{"formula": "bare Cu(111)", "case": "ordered monolayer of the alcohol C4H10O (R-OH → RO* + ½ H2, R = butyl), 5.21 molecules per nm², 2 per cell", "xc": "BEEF-vdW on rev-vdW-DF2 geometries", "remark": "this kind of calculation missed its lab check; such changes were mostly too negative", "work function shift relative to the uncoated surface [eV]": -1.44}
{"formula": "clean anatase TiO2(101) surface", "case": "ordered monolayer of the carboxylic acid C3H6O2 (R-COOH → RCOO* + H*, R = ethyl, H* on a surface anion), 1-molecule cell, 2.58 molecules/nm²", "xc": "rev-vdW-DF2", "remark": "this kind of calculation missed its lab check; such changes were mostly too negative", "surface-dipole contribution to the work function change on coating (vacuum-level step, no band bending) [eV]": -1.56}
{"formula": "bare monoclinic ZrO2(-111)", "case": "ordered monolayer of the thiol C18H38S (R-SH → RS* + H*, R = octadecyl, H* on a surface anion), 2.25 molecules per nm², 1 per cell", "xc": "r2SCAN+rVV10 on rev-vdW-DF2 geometries", "remark": "this kind of calculation missed its lab check; such changes were mostly too negative", "surface-dipole contribution to the work function change on coating (vacuum-level step, no band bending) [eV]": -0.68}
{"formula": "bare monoclinic HfO2(001)", "case": "ordered monolayer of the alcohol C4H10O (R-OH → RO* + H*, R = butyl, H* on a surface anion), 3.79 molecules per nm², 1 per cell", "xc": "BEEF-vdW on rev-vdW-DF2 geometries", "remark": "this kind of calculation missed its lab check; such changes were mostly too negative", "surface-dipole contribution to the work function change on coating (vacuum-level step, no band bending) [eV]": -1.41}
{"formula": "bare Pt(111)", "case": "ordered monolayer of the thiol C12H10S (R-SH → RS* + ½ H2, R = biphenyl-4-yl), 3.75 molecules per nm², 1 per cell", "xc": "rev-vdW-DF2", "remark": "this kind of calculation missed its lab check; such changes were mostly too negative", "work function shift relative to the uncoated surface [eV]": -2.00}
{"formula": "hydroxylated α-Al2O3(0001), with 15.3 bridging OH per nm²", "case": "ordered monolayer of the silanetriol C12H28O3Si (O-H* + R-Si(OH)3 → O-Si(OH)2R* + H2O, R = dodecyl), 5.11 molecules per nm², 1 per cell", "xc": "rev-vdW-DF2", "remark": "this kind of calculation missed its lab check; such changes were mostly too negative; the silanes aren't cross-linked", "surface-dipole contribution to the work function change on coating (vacuum-level step, no band bending) [eV]": 0.99}
{"formula": "bare (111) surface of Cu2O", "case": "ordered monolayer of the thiol C10H5F17S (R-SH → RS* + H*, R = 1H,1H,2H,2H-perfluorodecyl, H* on a surface anion), 1-molecule cell, 3.23 molecules/nm²", "xc": "optB88-vdW on rev-vdW-DF2 geometries", "remark": "this kind of calculation missed its lab check; such changes were mostly too negative; a non-stoichiometric surface may be more stable; includes a rearrangement of the surface", "surface-dipole contribution to the work function change on coating (vacuum-level step, no band bending) [eV]": -0.55}
{"formula": "bare TiN(100)", "case": "ordered monolayer of the thiol C4H10S (R-SH → RS* + ½ H2, R = butyl), 3.74 molecules per nm², 1 per cell", "xc": "optB88-vdW on rev-vdW-DF2 geometries", "remark": "this kind of calculation missed its lab check; such changes were mostly too negative; noisy by about 0.05 eV", "work function shift relative to the uncoated surface [eV]": 0.89}
{"formula": "bare Ag(111)", "case": "ordered monolayer of the phosphonic acid C10H6F17O3P (R-PO(OH)2 → RPO3H* + ½ H2, R = 1H,1H,2H,2H-perfluorodecyl), 2.78 molecules per nm², 1 per cell", "xc": "r2SCAN+rVV10 on rev-vdW-DF2 geometries", "remark": "this kind of calculation missed its lab check; such changes were mostly too negative", "work function shift relative to the uncoated surface [eV]": 0.95}
{"formula": "bare Ta(110)", "case": "ordered monolayer of the carboxylic acid C9H18O2 (R-COOH → RCOO* + ½ H2, R = octyl), 3.72 molecules per nm², 2 per cell", "xc": "optB88-vdW on rev-vdW-DF2 geometries", "remark": "this kind of calculation missed its lab check; such changes were mostly too negative; noisy by about 0.05 eV; a carboxylate has bent over, and binds through its carbon too", "work function shift relative to the uncoated surface [eV]": -1.29}
{"formula": "clean W(110) single-crystal surface", "case": "ordered monolayer of the carboxylic acid C12H24O3 (R-COOH → RCOO* + ½ H2, R = 11-hydroxyundecyl), 1-molecule cell, 4.72 molecules/nm²", "xc": "r2SCAN+rVV10 on rev-vdW-DF2 geometries", "remark": "this kind of calculation missed its lab check; such changes were mostly too negative", "work function shift relative to the uncoated surface [eV]": -1.96}
{"formula": "bare Mo(110)", "case": "ordered monolayer of the phosphonic acid C8H19O3P (R-PO(OH)2 → RPO3* + H2, R = octyl), 4.77 molecules per nm², 1 per cell", "xc": "r2SCAN+rVV10 on rev-vdW-DF2 geometries", "remark": "this kind of calculation missed its lab check; such changes were mostly too negative", "work function shift relative to the uncoated surface [eV]": -1.28}
{"formula": "pristine m-WO3(001)", "case": "ordered monolayer of the amine C4H11N (R-NH2 → RNH2*, R = butyl), 1-molecule cell, 1.84 molecules/nm²", "xc": "r2SCAN+rVV10 on rev-vdW-DF2 geometries", "remark": "this kind of calculation missed its lab check; such changes were mostly too negative", "surface-dipole contribution to the work function change on coating (vacuum-level step, no band bending) [eV]": -1.34}
{"formula": "β-Si3N4(0001) with 6.0 OH and 6.0 NH per nm²", "case": "ordered monolayer of the aminosilane C16H21NSi (O-H* + R-SiMe2(NMe2) → O-SiMe2R* + HNMe2, R = biphenyl-4-yl), 2 molecules per nm², 1 per cell", "xc": "rev-vdW-DF2", "remark": "this kind of calculation missed its lab check; such changes were mostly too negative", "surface-dipole contribution to the work function change on coating (vacuum-level step, no band bending) [eV]": -1.20}
{"formula": "α-cristobalite SiO2(101) slab with a single-silanol surface coverage of 4.9 per nm²", "case": "ordered monolayer of the silanetriol C11H27NO3Si (O-H* + R-Si(OH)3 → O-Si(OH)2R* + H2O, R = 11-aminoundecyl), 2-molecule cell, 4.9 molecules/nm²", "xc": "rev-vdW-DF2", "remark": "this kind of calculation missed its lab check; such changes were mostly too negative; the silanes aren't cross-linked", "surface-dipole contribution to the work function change on coating (vacuum-level step, no band bending) [eV]": -0.54}
{"formula": "clean Ru(0001) single-crystal surface", "case": "ordered monolayer of the thiol C12H26S (R-SH → RS* + ½ H2, R = dodecyl), 1-molecule cell, 3.97 molecules/nm²", "xc": "r2SCAN+rVV10 on rev-vdW-DF2 geometries", "remark": "this kind of calculation missed its lab check; such changes were mostly too negative", "work function shift relative to the uncoated surface [eV]": -1.52}
{"formula": "Si(111) with every atop Si site capped by one H atom", "case": "ordered monolayer of the alkene C8H8 (Si-H* + R-CH=CH2 → Si-CH2CH2R*, R = phenyl), 2-molecule cell, 5.21 molecules/nm²", "xc": "r2SCAN+rVV10 on rev-vdW-DF2 geometries", "remark": "this kind of calculation missed its lab check; such changes were mostly too negative", "surface-dipole contribution to the work function change on coating (vacuum-level step, no band bending) [eV]": -0.70}
{"formula": "clean Ir(111) single-crystal surface", "case": "ordered monolayer of the thiol C18H38S (R-SH → RS* + ½ H2, R = octadecyl), 2-molecule cell, 4.49 molecules/nm²", "xc": "r2SCAN+rVV10 on rev-vdW-DF2 geometries", "remark": "this kind of calculation missed its lab check; such changes were mostly too negative", "work function shift relative to the uncoated surface [eV]": -2.10}
{"formula": "bare Co(0001)", "case": "ordered monolayer of the phosphonic acid C6H7O3P (R-PO(OH)2 → RPO3* + H2, R = phenyl), 4.76 molecules per nm², 2 per cell", "xc": "r2SCAN+rVV10 on rev-vdW-DF2 geometries", "remark": "this kind of calculation missed its lab check; such changes were mostly too negative", "work function shift relative to the uncoated surface [eV]": -1.99}
{"formula": "bare (10-10) surface of AlN", "case": "ordered monolayer of the thiol C12H26S (R-SH → RS* + H*, R = dodecyl, H* on a surface anion), 2-molecule cell, 2.59 molecules/nm²", "xc": "optB88-vdW on rev-vdW-DF2 geometries", "remark": "this kind of calculation missed its lab check; such changes were mostly too negative", "surface-dipole contribution to the work function change on coating (vacuum-level step, no band bending) [eV]": -0.69}